Relaxed structures from a DFT study of the ligand transfer F* + SiHCl(CH3)2 → H* + SiFCl(CH3)2, which hands H to a top Si atom (originally bonded to 3 O and 1 F) on amorphous SiO2 with 4.1 F per nm²

They can include metastable forms and reference structures, such as a clean host or a free molecule. Learned potentials proposed many of the starting structures, and made any amorphous part.

A slab (C2ClF6H13O54Si30), relaxed in r2SCAN+rVV10 with the first 43 atoms held:
106
Lattice="12.0481 0 0 -0.1842 12.0409 0 0 0 27.5" pbc="T T F"
H 6.495 8.504 6
H 1.397 2.37 6.221
H 5.891 4.253 6.189
H 11.44 11.547 6.235
O 0.269 11.591 6.618
O 0.771 2.226 6.933
O 8.161 3.645 7.092
H 10.633 4.226 7.212
Si 6.606 3.958 7.436
Si 6.571 8.685 7.449
Si 0.771 0.764 7.654
O 7.192 10.182 7.743
H 2.94 4.14 7.884
Si 9.444 3.98 8.027
O 5.941 2.668 8.148
O 7.549 7.546 8.092
O 5.076 8.57 8.086
O 2.237 0.405 8.21
O 6.488 5.182 8.481
O 9.145 0.083 8.704
O 11.695 0.874 8.784
O 9.067 5.368 8.81
O 3.884 10.753 8.875
O 9.703 2.679 8.951
Si 7.654 6.183 8.968
Si 7.948 10.878 9
Si 3.326 0.06 9.347
Si 10.2 1.178 9.301
Si 2.994 4.342 9.335
Si 4.285 9.267 9.312
Si 5.335 2.545 9.649
O 8.806 9.659 9.647
O 4.435 1.199 9.654
O 2.707 5.875 9.705
O 2.968 8.441 9.835
O 4.384 3.811 9.963
O 1.833 3.47 10.075
O 6.863 11.426 10.101
O 7.36 6.45 10.524
O 5.329 9.28 10.562
Si 2.962 7.071 10.73
O 2.308 11.819 10.685
O 6.532 2.605 10.753
O 10.304 1.108 10.918
Si 9.242 9.623 11.223
O 11.577 3.358 11.373
O 4.442 6.919 11.37
Si 1.143 3.308 11.519
O 8.932 3.237 11.633
O 9.228 8.067 11.607
O 10.684 10.268 11.562
Si 7.016 11.504 11.711
Si 10.339 2.452 11.844
O 1.75 7.091 11.802
Si 7.99 7.061 11.887
Si 5.261 8.24 11.855
Si 7.55 2.473 11.969
O 7.839 0.885 12.118
O 1.604 1.892 12.129
O 8.096 10.37 12.108
Si 2.112 0.359 12.153
O 1.552 4.545 12.478
O 6.703 7.854 12.48
O 5.611 11.341 12.488
O 11.464 6.13 12.719
O 0.706 11.505 12.731
Si 1.041 6.043 12.823
O 8.709 6.014 12.892
O 4.341 8.846 13.03
Si 11.359 10.732 12.974
O 3.44 0.345 13.083
O 10.46 2.075 13.404
O 7.028 2.931 13.428
Si 10.141 6.095 13.665
Si 4.658 11.876 13.702
O 11.663 9.401 13.842
O 10.27 11.577 13.826
O 1.51 6.403 14.317
Si 9.974 0.943 14.448
O 5.682 0.96 14.501
F 10.203 4.779 14.528
Si 4.246 9.119 14.613
Si 7 1.874 14.666
O 10.189 7.365 14.661
O 8.387 1.03 14.773
O 4.306 10.72 14.775
Cl 4.735 5.443 14.87
Si 11.137 8.586 15.131
O 2.898 8.508 15.229
F 5.51 8.536 15.343
Si 1.782 7.393 15.553
F 10.732 1.179 15.801
F 6.851 2.684 16.001
O 0.383 8.094 15.954
H 7.553 6.778 16.066
F 10.277 9.503 16.068
H 7.76 5.024 16.238
C 7.307 5.911 16.682
Si 5.464 5.741 16.817
F 2.237 6.546 16.792
H 4.869 7.007 17.295
H 5.187 3.381 17.533
H 7.748 6.063 17.67
H 3.763 4.366 17.913
C 4.853 4.355 17.884
H 5.218 4.497 18.905

A slab (C2ClF6H13O54Si30), relaxed in r2SCAN+rVV10 with the first 43 atoms held:
106
Lattice="12.0481 0 0 -0.1842 12.0409 0 0 0 27.5" pbc="T T F"
H 6.495 8.504 6
H 1.397 2.37 6.221
H 5.891 4.253 6.189
H 11.44 11.547 6.235
O 0.269 11.591 6.618
O 0.771 2.226 6.933
O 8.161 3.645 7.092
H 10.633 4.226 7.212
Si 6.606 3.958 7.436
Si 6.571 8.685 7.449
Si 0.771 0.764 7.654
O 7.192 10.182 7.743
H 2.94 4.14 7.884
Si 9.444 3.98 8.027
O 5.941 2.668 8.148
O 7.549 7.546 8.092
O 5.076 8.57 8.086
O 2.237 0.405 8.21
O 6.488 5.182 8.481
O 9.145 0.083 8.704
O 11.695 0.874 8.784
O 9.067 5.368 8.81
O 3.884 10.753 8.875
O 9.703 2.679 8.951
Si 7.654 6.183 8.968
Si 7.948 10.878 9
Si 3.326 0.06 9.347
Si 10.2 1.178 9.301
Si 2.994 4.342 9.335
Si 4.285 9.267 9.312
Si 5.335 2.545 9.649
O 8.806 9.659 9.647
O 4.435 1.199 9.654
O 2.707 5.875 9.705
O 2.968 8.441 9.835
O 4.384 3.811 9.963
O 1.833 3.47 10.075
O 6.863 11.426 10.101
O 7.36 6.45 10.524
O 5.329 9.28 10.562
Si 2.962 7.071 10.73
O 2.308 11.819 10.685
O 6.532 2.605 10.753
O 10.303 1.107 10.918
Si 9.242 9.623 11.223
O 11.578 3.357 11.374
O 4.442 6.918 11.37
Si 1.144 3.307 11.52
O 8.932 3.237 11.633
O 9.228 8.066 11.607
O 10.685 10.267 11.562
Si 7.016 11.503 11.711
Si 10.338 2.451 11.845
O 1.751 7.091 11.802
Si 7.989 7.061 11.887
Si 5.261 8.24 11.855
Si 7.549 2.473 11.969
O 7.839 0.885 12.117
O 1.604 1.892 12.13
O 8.097 10.371 12.108
Si 2.112 0.359 12.153
O 1.552 4.546 12.478
O 6.703 7.855 12.48
O 5.612 11.34 12.488
O 11.462 6.129 12.713
O 0.707 11.504 12.731
Si 1.039 6.044 12.822
O 8.708 6.014 12.892
O 4.34 8.846 13.029
Si 11.36 10.73 12.974
O 3.441 0.344 13.083
O 10.46 2.073 13.404
O 7.029 2.929 13.43
Si 10.142 6.093 13.662
Si 4.658 11.875 13.702
O 11.664 9.399 13.842
O 10.271 11.575 13.826
O 1.503 6.405 14.317
Si 9.975 0.941 14.448
O 5.682 0.959 14.501
F 10.205 4.775 14.523
Si 4.245 9.118 14.612
Si 7.001 1.871 14.666
O 10.192 7.361 14.661
O 8.387 1.027 14.772
O 4.306 10.719 14.775
Cl 4.724 5.451 14.853
Si 11.137 8.585 15.131
O 2.897 8.508 15.227
F 5.509 8.535 15.342
Si 1.78 7.393 15.553
F 10.732 1.178 15.802
F 6.852 2.679 16.002
O 0.382 8.096 15.957
H 7.555 6.768 16.075
F 10.273 9.501 16.065
H 7.74 5.007 16.177
C 7.303 5.881 16.66
Si 5.46 5.73 16.802
F 2.237 6.545 16.79
H 4.879 7 17.287
H 5.146 3.366 17.496
H 7.757 5.988 17.648
C 4.829 4.343 17.856
H 3.738 4.373 17.881
H 5.192 4.468 18.88

A slab (C2ClF6H13O54Si30), relaxed in r2SCAN+rVV10 with the first 43 atoms held:
106
Lattice="12.0481 0 0 -0.1842 12.0409 0 0 0 27.5" pbc="T T F"
H 6.495 8.504 6
H 1.397 2.37 6.221
H 5.891 4.253 6.189
H 11.44 11.547 6.235
O 0.269 11.591 6.618
O 0.771 2.226 6.933
O 8.161 3.645 7.092
H 10.633 4.226 7.212
Si 6.606 3.958 7.436
Si 6.571 8.685 7.449
Si 0.771 0.764 7.654
O 7.192 10.182 7.743
H 2.94 4.14 7.884
Si 9.444 3.98 8.027
O 5.941 2.668 8.148
O 7.549 7.546 8.092
O 5.076 8.57 8.086
O 2.237 0.405 8.21
O 6.488 5.182 8.481
O 9.145 0.083 8.704
O 11.695 0.874 8.784
O 9.067 5.368 8.81
O 3.884 10.753 8.875
O 9.703 2.679 8.951
Si 7.654 6.183 8.968
Si 7.948 10.878 9
Si 3.326 0.06 9.347
Si 10.2 1.178 9.301
Si 2.994 4.342 9.335
Si 4.285 9.267 9.312
Si 5.335 2.545 9.649
O 8.806 9.659 9.647
O 4.435 1.199 9.654
O 2.707 5.875 9.705
O 2.968 8.441 9.835
O 4.384 3.811 9.963
O 1.833 3.47 10.075
O 6.863 11.426 10.101
O 7.36 6.45 10.524
O 5.329 9.28 10.562
Si 2.962 7.071 10.73
O 2.308 11.819 10.685
O 6.532 2.605 10.753
O 10.304 1.107 10.918
Si 9.24 9.625 11.224
O 11.587 3.349 11.377
O 4.442 6.918 11.374
Si 1.153 3.298 11.524
O 8.936 3.238 11.628
O 9.227 8.068 11.609
O 10.68 10.271 11.568
Si 7.018 11.51 11.712
Si 10.341 2.451 11.843
O 1.755 7.085 11.809
Si 5.265 8.242 11.85
Si 7.991 7.059 11.884
Si 7.551 2.476 11.968
O 7.847 0.889 12.118
O 1.63 1.888 12.136
O 8.093 10.37 12.108
Si 2.115 0.346 12.163
O 1.554 4.541 12.482
O 6.7 7.845 12.484
O 5.616 11.35 12.487
O 11.469 6.138 12.742
O 0.695 11.504 12.731
Si 1.045 6.038 12.832
O 8.709 5.997 12.871
O 4.343 8.856 13.016
Si 11.348 10.737 12.984
O 3.438 0.288 13.096
O 10.459 2.081 13.404
O 7.022 2.945 13.421
Si 10.129 6.094 13.665
Si 4.674 11.874 13.716
O 10.253 11.586 13.829
O 11.632 9.401 13.854
O 1.537 6.388 14.327
Si 9.963 0.955 14.448
O 5.683 0.978 14.494
F 10.198 4.786 14.537
O 10.126 7.378 14.643
Si 4.17 9.122 14.591
Si 6.99 1.904 14.677
O 8.38 1.062 14.784
O 4.401 10.699 14.796
Si 11.079 8.587 15.131
O 2.712 8.657 15.073
F 5.25 8.326 15.41
Si 1.736 7.454 15.516
F 10.728 1.188 15.8
F 6.818 2.73 15.994
O 0.302 8.04 15.96
H 0.745 11.044 15.966
F 10.228 9.506 16.075
Cl 2.569 1.292 16.369
F 2.364 6.718 16.748
Si 1.389 11.682 17.144
H 3.486 10.36 17.263
C 2.637 10.546 17.919
H 11.727 0.986 17.987
H 2.175 9.588 18.174
C 0.32 0.204 18.386
H 11.552 11.403 18.681
H 3.018 10.987 18.842
H 0.82 0.585 19.279

A slab (F5H7O54Si29), relaxed in r2SCAN+rVV10 with the first 43 atoms held:
95
Lattice="12.0481 0 0 -0.1842 12.0409 0 0 0 27.5" pbc="T T F"
H 6.495 8.504 6
H 1.397 2.37 6.221
H 5.891 4.253 6.189
H 11.44 11.547 6.235
O 0.269 11.591 6.618
O 0.771 2.226 6.933
O 8.161 3.645 7.092
H 10.633 4.226 7.212
Si 6.606 3.958 7.436
Si 6.571 8.685 7.449
Si 0.771 0.764 7.654
O 7.192 10.182 7.743
H 2.94 4.14 7.884
Si 9.444 3.98 8.027
O 5.941 2.668 8.148
O 7.549 7.546 8.092
O 5.076 8.57 8.086
O 2.237 0.405 8.21
O 6.488 5.182 8.481
O 9.145 0.083 8.704
O 11.695 0.874 8.784
O 9.067 5.368 8.81
O 3.884 10.753 8.875
O 9.703 2.679 8.951
Si 7.654 6.183 8.968
Si 7.948 10.878 9
Si 3.326 0.06 9.347
Si 10.2 1.178 9.301
Si 2.994 4.342 9.335
Si 4.285 9.267 9.312
Si 5.335 2.545 9.649
O 8.806 9.659 9.647
O 4.435 1.199 9.654
O 2.707 5.875 9.705
O 2.968 8.441 9.835
O 4.384 3.811 9.963
O 1.833 3.47 10.075
O 6.863 11.426 10.101
O 7.36 6.45 10.524
O 5.329 9.28 10.562
Si 2.962 7.071 10.73
O 2.308 11.819 10.685
O 6.532 2.605 10.753
O 10.302 1.105 10.918
Si 9.239 9.623 11.225
O 11.586 3.344 11.378
O 4.441 6.919 11.376
Si 1.152 3.301 11.524
O 8.935 3.235 11.633
O 9.225 8.067 11.608
O 10.679 10.267 11.572
Si 7.018 11.508 11.711
Si 10.34 2.448 11.847
O 1.752 7.087 11.804
Si 7.989 7.059 11.885
Si 5.261 8.244 11.854
Si 7.55 2.475 11.97
O 7.842 0.887 12.122
O 1.634 1.892 12.137
O 8.091 10.369 12.108
Si 2.113 0.347 12.161
O 1.554 4.543 12.48
O 6.698 7.846 12.484
O 5.611 11.348 12.479
O 11.468 6.135 12.73
O 0.69 11.512 12.731
Si 1.044 6.042 12.832
O 8.708 5.997 12.872
O 4.34 8.857 13.022
Si 11.345 10.737 12.987
O 3.43 0.292 13.108
O 10.459 2.078 13.408
O 7.016 2.942 13.422
Si 10.132 6.096 13.658
Si 4.673 11.865 13.711
O 10.249 11.586 13.829
O 11.646 9.413 13.864
O 1.533 6.389 14.325
O 5.676 0.974 14.492
Si 9.963 0.954 14.456
F 10.202 4.787 14.531
O 10.136 7.38 14.634
Si 4.174 9.118 14.602
Si 6.986 1.9 14.675
O 8.378 1.063 14.786
O 4.392 10.7 14.797
O 2.734 8.634 15.109
Si 11.092 8.583 15.134
F 5.284 8.337 15.398
Si 1.755 7.417 15.56
F 10.729 1.182 15.806
F 6.804 2.725 15.992
O 0.31 8.037 15.964
F 10.233 9.502 16.068
H 2.319 6.698 16.7
